{"compound": "FePt2Ni3 intermetallic", "space_group": "P4/mmm", "system": "(001) in-plane biaxial strain of +2%", "method": "DFT (PBEsol)", "N(E) within ~0.2 eV of EF [states/eV per atom]": 1.362, "spin polarisation near the Fermi level [%]": -56.76, "highest spin magnetic moment among all atomic sites [μB]": 2.780, "elastic strain energy [meV/atom]": 6.869, "mean in-plane stress σ∥ (positive = tensile) [GPa]": 3.803}
{"compound": "WMoCo6 intermetallic", "space_group": "P-6m2", "system": "uniaxial [11-20] strain of +2%, laterally clamped", "method": "vdW-DF2", "N(E) within ~0.2 eV of EF [states/eV per atom]": 0.710, "spin polarisation near the Fermi level [%]": -17.98, "highest spin magnetic moment among all atomic sites [μB]": 0.389}
{"compound": "Ni2CuAl3 intermetallic", "space_group": "Pm", "system": "(100) in-plane biaxial strain of +1.5%", "method": "SCAN", "N(E) within ~0.2 eV of EF [states/eV per atom]": 0.389}
{"compound": "Sc2Ni2Sn", "space_group": "P4/mbm", "method": "r2SCAN meta-GGA", "N(E) within ~0.2 eV of EF [states/eV per atom]": 0.645}
{"compound": "K2AgCoF6 (potassium silver cobalt fluoride)", "space_group": "Fm-3m", "system": "(001) in-plane biaxial strain of +1%", "method": "r2SCAN meta-GGA", "remark": "doubtful: the cells may differ in a second way, such as a distortion that only some of them made, so their differences needn't come from the stated change", "N(E) within ~0.2 eV of EF [states/eV per atom]": 0.953, "spin polarisation near the Fermi level [%]": -71.22, "highest spin magnetic moment among all atomic sites [μB]": 3.009}
{"compound": "Zr2SnCGe2", "space_group": "I-4m2", "system": "-4.5% equibiaxial strain in (001), other strain components zero", "method": "DFT (PBE)", "N(E) within ~0.2 eV of EF [states/eV per atom]": 0.407, "elastic strain energy [meV/atom]": 55.24, "mean in-plane stress σ∥ (positive = tensile) [GPa]": -8.872}
{"compound": "In2SbBi", "space_group": "P4mm", "system": "(110) in-plane biaxial strain of -2.4%", "method": "revTPSS", "remark": "doubtful", "N(E) within ~0.2 eV of EF [states/eV per atom]": 0.367}
{"compound": "CoAg intermetallic", "space_group": "Cmmm", "method": "DFT (PBE)", "N(E) within ~0.2 eV of EF [states/eV per atom]": 1.113, "average Fermi velocity [10⁵ m/s]": 3.145, "spin polarisation near the Fermi level [%]": -74.90, "highest spin magnetic moment among all atomic sites [μB]": 1.838}
{"compound": "ZrTi4N5 (zirconium titanium nitride)", "space_group": "Immm", "system": "under 1.5 GPa", "method": "AM05", "N(E) within ~0.2 eV of EF [states/eV per atom]": 0.387}
{"compound": "GaIn2Te2Se", "space_group": "Immm", "system": "uniaxially strained by +3% along [010]", "method": "DFT (PBEsol)", "N(E) within ~0.2 eV of EF [states/eV per atom]": 0.349, "elastic strain energy [meV/atom]": 4.986, "σ_uniaxial (tensile > 0) [GPa]": 1.891}
{"compound": "FeNiB (iron nickel boride)", "space_group": "Fmmm", "system": "(010) in-plane biaxial strain of -2%", "method": "optB88-vdW", "N(E) within ~0.2 eV of EF [states/eV per atom]": 0.840, "spin polarisation near the Fermi level [%]": -10.07, "highest spin magnetic moment among all atomic sites [μB]": 1.632}
{"compound": "IrNiCu4Ga4 intermetallic", "space_group": "P4mm", "method": "DFT (PBEsol)", "N(E) within ~0.2 eV of EF [states/eV per atom]": 0.425}
{"compound": "titanium monosilicide", "space_group": "Cmmm", "system": "(001) in-plane biaxial strain of +2%", "method": "DFT-LDA", "N(E) within ~0.2 eV of EF [states/eV per atom]": 0.556, "elastic strain energy [meV/atom]": 7.616, "mean in-plane stress σ∥ (positive = tensile) [GPa]": 4.241}
{"compound": "indium suboxide", "space_group": "Pn-3m", "method": "RPBE", "N(E) within ~0.2 eV of EF [states/eV per atom]": 0.534}
{"compound": "ZrNi4Pd intermetallic", "space_group": "F-43m", "method": "AM05", "N(E) within ~0.2 eV of EF [states/eV per atom]": 1.050}
{"compound": "ScP2S4Cl", "space_group": "P4/mmm", "method": "DFT-LDA", "N(E) within ~0.2 eV of EF [states/eV per atom]": 0.290}
{"compound": "MoVS4 (molybdenum vanadium sulfide)", "space_group": "P-6m2", "method": "r2SCAN meta-GGA", "N(E) within ~0.2 eV of EF [states/eV per atom]": 0.115, "spin polarisation near the Fermi level [%]": -48.05, "highest spin magnetic moment among all atomic sites [μB]": 0.921}
{"compound": "CoAg2Cu2 intermetallic", "space_group": "R3m", "system": "(0001) in-plane biaxial strain of +0.5%", "method": "DFT (PBEsol)", "N(E) within ~0.2 eV of EF [states/eV per atom]": 0.623, "spin polarisation near the Fermi level [%]": -52.39, "highest spin magnetic moment among all atomic sites [μB]": 1.658, "mean in-plane stress σ∥ (positive = tensile) [GPa]": 1.363}
{"compound": "La2CoFeO6 (lanthanum cobalt iron oxide)", "space_group": "P4/mmm", "method": "DFT (PBE)", "N(E) within ~0.2 eV of EF [states/eV per atom]": 0.549, "spin polarisation near the Fermi level [%]": -67.17, "highest spin magnetic moment among all atomic sites [μB]": 2.838}
{"compound": "YCoGe5 (yttrium cobalt germanide)", "space_group": "P4/mmm", "method": "r2SCAN meta-GGA", "N(E) within ~0.2 eV of EF [states/eV per atom]": 0.539}
{"compound": "AgCuPdAl intermetallic", "space_group": "F-43m", "method": "DFT (PBEsol)", "N(E) within ~0.2 eV of EF [states/eV per atom]": 0.323, "average Fermi velocity [10⁵ m/s]": 10.80}
{"compound": "SnHfS2Se2", "system": "sheet, fixed HfTiS2Se2 cell", "method": "AM05", "N(E) within ~0.2 eV of EF [states/eV per atom]": 0.180}
{"compound": "Sr2TiRuO6 (strontium titanium ruthenium oxide)", "space_group": "P4/mmm", "system": "under +4.5% shear between [100] and [001]", "method": "DFT-LDA", "N(E) within ~0.2 eV of EF [states/eV per atom]": 0.389, "highest spin magnetic moment among all atomic sites [μB]": 0.001}
{"compound": "B2 ZrRu", "space_group": "Pm-3m", "system": "+2.4% biaxial strain in the (001) plane, other dimensions held", "method": "DFT-LDA", "N(E) within ~0.2 eV of EF [states/eV per atom]": 0.338, "average Fermi velocity [10⁵ m/s]": 6.406, "elastic strain energy [meV/atom]": 27.81, "mean in-plane stress σ∥ (positive = tensile) [GPa]": 10.83}